Computed values

lead magnesium tin telluride (Pb₂MgSn₂Te₅) (space group P4mm), on the lattice of Pb2CdSn2Te5
functional: r²SCAN
remark: doubtful
mean density of states in a window of roughly ±0.2 eV centred on EF: 0.245 states/eV per atom

intermetallic WAu (space group Pm3̄m)
functional: GGA-PBEsol
mean density of states in a window of roughly ±0.2 eV centred on EF: 1.259 states/eV per atom
Fermi velocity averaged over the Fermi surface: 3.607 10⁵ m/s

SbNbS₄ (space group P6̄m2), +1% biaxial strain in the (0001) plane
functional: MS2
mean density of states in a window of roughly ±0.2 eV centred on EF: 0.660 states/eV per atom

Zn₄Te₃O (space group P4̄3m)
functional: GGA-PBEsol
remark: doubtful
mean density of states in a window of roughly ±0.2 eV centred on EF: 0.138 states/eV per atom

VLaSe₂Te₂ (space group P6̄m2)
functional: PBE+D3(BJ)
mean density of states in a window of roughly ±0.2 eV centred on EF: 0.526 states/eV per atom
degree of spin polarisation around EF: 80.25 %
largest atomic spin magnetic moment: 1.855 μB

NaCuAs (space group P63/mmc)
functional: GGA-PBEsol
mean density of states in a window of roughly ±0.2 eV centred on EF: 0.637 states/eV per atom

intermetallic NbW₂Ta (space group P2/m), -2.4% biaxial strain in the (001) plane, other dimensions held
functional: MS2
mean density of states in a window of roughly ±0.2 eV centred on EF: 0.627 states/eV per atom
Fermi velocity averaged over the Fermi surface: 6.289 10⁵ m/s

antifluorite PbMg₂, -1.5% uniaxial strain along [001]
functional: GGA-PBEsol
mean density of states in a window of roughly ±0.2 eV centred on EF: 0.098 states/eV per atom
ΔE vs. the undeformed cell: 0.817 meV/atom
uniaxial stress (tension positive): -0.712 GPa

intermetallic Mn₅FeSn₂ (space group Amm2), at 15 GPa
functional: r²SCAN
remark: doubtful
mean density of states in a window of roughly ±0.2 eV centred on EF: 0.677 states/eV per atom
degree of spin polarisation around EF: 11.01 %

intermetallic CaFeCoBi₂ (space group I4̄m2)
functional: GGA-PBEsol
mean density of states in a window of roughly ±0.2 eV centred on EF: 0.883 states/eV per atom
degree of spin polarisation around EF: -57.65 %
largest atomic spin magnetic moment: 2.794 μB

intermetallic Pt₃Zn₃Sn₂ (space group Pmm2), -2% biaxial strain in the (010) plane
functional: GGA-PBEsol
mean density of states in a window of roughly ±0.2 eV centred on EF: 0.344 states/eV per atom
average in-plane normal stress (+ tensile, − compressive): -3.147 GPa

hafnium zirconium molybdenum nitride (HfZrMo₂N₄) (space group Pmm2), on the lattice of HfZrTi2N4
functional: GGA-PBE
mean density of states in a window of roughly ±0.2 eV centred on EF: 0.561 states/eV per atom

TaNbN (space group P3m1), +1% uniaxial strain along [0001], other dimensions held
functional: RPBE
mean density of states in a window of roughly ±0.2 eV centred on EF: 0.389 states/eV per atom
Fermi velocity averaged over the Fermi surface: 6.313 10⁵ m/s

titanium rhenium germanide (TiReGe) (space group P6̄2m)
functional: WC
mean density of states in a window of roughly ±0.2 eV centred on EF: 0.237 states/eV per atom

MnP-type CoAs, +3% biaxial strain in the (001) plane
functional: PW91
mean density of states in a window of roughly ±0.2 eV centred on EF: 0.661 states/eV per atom
degree of spin polarisation around EF: 2.48 %
largest atomic spin magnetic moment: 0.134 μB

barium strontium ruthenium oxide (BaSrRu₂O₆) (space group P4/mmm)
functional: r²SCAN+rVV10
mean density of states in a window of roughly ±0.2 eV centred on EF: 0.254 states/eV per atom
degree of spin polarisation around EF: -60.80 %
largest atomic spin magnetic moment: 1.474 μB